With r2SCAN, we obtain for NiInGa2 [Cmcm] a lightness (L*) of 86, an a* coordinate in CIELAB color space of -2, a CIELAB b* (+ yellow, − blue) of 3 and a chroma C* of 3.